Simulation summary

| Crystal | System | Theory | Remark | Result |
|---|---|---|---|---|
| bare TiN(100) | reaction [C6H6N]* + W(CO)6 → [C6H6N]W(CO)5* + CO at a full inhibitor layer of aniline (bound by aniline → C6H6N* + ½ H2; 4.5 per nm²), 1.78 nm² cell | optB88-vdW//r2SCAN+rVV10 | not checked against measurements; from a constrained structure, not a true saddle; its electronic state is in doubt | activation barrier from the adsorbed state 5.55 eV |
| hydroxylated monoclinic ZrO2(-111), with 4.5 bridging OH per nm², carrying the product of O-H* + Ru(cymene)(chd) → O-Ru(cymene)(chd·H)* | reaction Ru(cymene)(chd·H)* + H2 → Ru(chd·H)(H2)* + cymene (with the co-reactant's H-H bond parted), 1.33 nm² cell | r2SCAN+rVV10 | not checked against measurements; a higher saddle may lie on the way; a lower path may exist; the saddle covers only part of the step | activation barrier from the adsorbed state 0.70 eV; energy of the transition state with respect to the separated reactants 0.58 eV |
| non-crystalline Al2O3 (OH coverage 7.2 nm⁻²) carrying the Ru(chd)(CO)2* fragment of Ru(chd)(CO)3 → Ru(chd)(CO)2* + CO | reaction Ru(chd)(CO)2* + H2 → Ru(chd)(CO)2(H2) (which leaves the surface), 1.11 nm² surface unit cell | optB88-vdW//r2SCAN+rVV10 | not checked against measurements; one patch of a glass that a learned potential made; the saddle may be that of another motion; the slab has a lower form | activation barrier from the adsorbed state 0.68 eV; energy of the transition state with respect to the separated reactants 0.56 eV |
| AlN(0001) with 0.75 ML NH2 and 0.25 ML NH3 on the surface Al atoms, after the reaction N-H* + MoOF4 → N-MoOF3* + HF | reaction MoOF3* + H2 → MoHOF2* + HF, 1.00 nm² surface unit cell | HSE06-D3(BJ)//r2SCAN+rVV10 | not checked against measurements; the polar slab has an unscreened field; the precursor's own reaction is doubtful; the reference surface relaxed to a lower form | activation barrier from the adsorbed state 1.35 eV; energy of the transition state with respect to the separated reactants 1.28 eV; adsorbed-product state energy with respect to the isolated reactants 0.89 eV; energy of the separated products relative to the separated reactants 1.34 eV; energy required to desorb the gaseous product 0.44 eV |
| H-passivated Si(100)-2×1 with each dimer atom bonded to one H | reaction Si-H* + Hf(MeCp)2Me(OMe) → Si-OMe* + HfH(MeCp)2Me (Hf(MeCp)2Me(OMe) = methoxo(methyl)bis(methylcyclopentadienyl)hafnium), 1.18 nm² surface unit cell | ωB97M-V//r2SCAN+rVV10 | r2SCAN+rVV10 missed its lab check on barriers; a higher saddle may lie on the way; an unconfirmed saddle | activation barrier from the adsorbed state 1.41 eV; energy of the transition state with respect to the separated reactants 0.56 eV |
| amorphous HfO2 with 6.7×10¹⁴ OH/cm² | reaction C8H11O3Si* + H2O → C8H12O3Si + OH* at a full inhibitor layer of trimethoxy(phenyl)silane (bound by SiPh(OMe)3 + H* → SiC8H11O2* + CH4O; 2.5 per nm²), 1.19 nm² surface unit cell | optB88-vdW//r2SCAN+rVV10 | r2SCAN+rVV10 missed its lab check on layers' densities and losses; a higher saddle may lie on the way; an unconfirmed saddle; one patch of a glass that a learned potential made | activation barrier from the adsorbed state 1.05 eV; energy of the transition state with respect to the separated reactants 0.40 eV |
| Mo(110) (clean surface) | reaction CoCp(CO)2 → Co(C5H5)(CO)* + CO* (CoCp(CO)2 = dicarbonyl(cyclopentadienyl)cobalt), 1.12 nm² surface unit cell | optB88-vdW//r2SCAN+rVV10 | r2SCAN+rVV10 missed its lab check on barriers; a structure isn't fully relaxed; the adsorbed molecule has a nearly broken bond | activation barrier from the adsorbed state 0.34 eV |
| amorphous Si3N4 with 4.3 NH2 and 4.3 NH per nm², carrying the product of N-H* + Ru(cymene)(chd) → N-Ru(cymene)(chd·H)* | reaction Ru(cymene)(chd·H)* + H2 → RuH(cymene)(chd·H)* + H* (with that H on an atom that held the fragment), 1.16 nm² surface unit cell | ωB97M-V//r2SCAN+rVV10 | not checked against measurements; a lower path may exist; its edge-sharing tetrahedra may be unusually reactive; one patch of a glass that a learned potential made; the reference surface relaxed to a lower form; the slab has a lower form; the surface rearranged as it relaxed | activation barrier from the adsorbed state 0.94 eV; energy of the transition state with respect to the separated reactants 0.79 eV |